Task: estimate the DFT (PBEsol) result for HfNbCP (P4/mmm).
Answer: near-Fermi-level density of states (DOS, window half-width ≈ 0.4 eV) 0.442 states/eV per atom and frequency of the highest optical mode at Γ in the computed cell 462.8 cm⁻¹

Task: estimate the AM05 result for KCu4Se3 (P4/mmm).
Answer: near-Fermi-level density of states (DOS, window half-width ≈ 0.4 eV) 0.477 states/eV per atom